| crystal | symmetry | system | observed | functional | remark | highest zone-center phonon frequency [cm⁻¹] |
|---|---|---|---|---|---|---|
| β′-ZnCu | - | under 2.5 GPa | - | GGA-PBE | without LO-TO splitting | 205 |
| Mg₂Cd₄S₅Te | #156 | - | - | PET-MAD-S 1.6+D3(BJ) (machine-learned potential) | without LO-TO splitting | 394 |
| NbW3Se8 | Pmm2 | - | - | GFN1-xTB (tight binding) | without LO-TO splitting | 303 |
| indium gallium aluminum antimonide InGaAlSb₃ | #44 | strained +4.5% in shear between [010] and [100] | - | GGA-PBEsol | without LO-TO splitting | 316 |
| Co₂Ni₂Cu intermetallic | #160 | - | - | EAM (force field) | without LO-TO splitting | 302 |
| lithium iron zinc arsenide LiFe₂ZnAs₂ | #99 | +2% [001] uniaxial strain | - | GGA-PBE | without LO-TO splitting | 374 |
| lead strontium ruthenium oxide PbSrRu₂O₆ | #44 | - | - | SevenNet-0 (machine-learned potential) | without LO-TO splitting | 508 |
| ZrTi2 | P6/mmm | +1.5% biaxial strain in the (0001) plane | - | GGA-PBE | without LO-TO splitting | 183 |
| bismuth tetrathiophosphate | #82 | - | - | GGA-PBEsol | without LO-TO splitting | 526 |
| calcite-type scandium orthoborate | #167 | - | - | GGA-PBEsol | without LO-TO splitting | 1216 |
| SnSSe | - | sheet | - | GGA-PBEsol | without LO-TO splitting | 326 |
| hexagonal gallium monosulfide | - | +3% isotropic strain within the (0001) plane | unstrained GaS (β, P63/mmc): highest zone-centre phonon 360.7 cm⁻¹ (298 K, A1g mode, Raman) | PBEsol+D3(BJ) | without LO-TO splitting | 358 |
| FeNi₃AgAl₃ intermetallic | #99 | - | - | PET-OMat-S (machine-learned potential) | without LO-TO splitting | 345 |
| lead germanide PbGe | #216 | - | - | GGA-PBEsol | without LO-TO splitting | 181 |
| VTiSiGe | #25 | - | - | SevenNet-l3i5 (machine-learned potential) | doubtful: it relaxed to a cell whose proportions differ from the given one's by over 8%; without LO-TO splitting | 393 |
| barium strontium zirconium oxide BaSrZr₂O₆ | #25 | - | - | GGA-PBE | without LO-TO splitting | 724 |
| copper platinum tungsten oxide Cu₂PtWO₆ | #148 | - | - | PET-OMat-S (machine-learned potential) | without LO-TO splitting | 705 |
| WC-type vanadium(IV) carbide | - | - | - | GGA-PBEsol | without LO-TO splitting | 543 |
| Li2WO4 | Fd-3m | -2.4% biaxial strain in the (001) plane | - | GGA-PBEsol | without LO-TO splitting | 932 |
| CuFePt₃Ni₃ intermetallic | #115 | - | - | PET-OMat-S (machine-learned potential) | without LO-TO splitting | 251 |
| silver mercury iodide AgHgI₂ | #156 | - | - | PET-OMAD-S (machine-learned potential) | without LO-TO splitting | 114 |
| Hf₂Si₂CGe₃ | #38 | - | - | PET-OMat-S (machine-learned potential) | without LO-TO splitting | 755 |
| cobalt hafnium silicide Co₂HfSi₂ | #139 | +0.8% [001] uniaxial strain | - | GGA-PBEsol | without LO-TO splitting | 529 |
| NiAs-type titanium monoarsenide | #194 | +0.8% isotropic strain within the (0001) plane | - | GGA-PBEsol | without LO-TO splitting | 278 |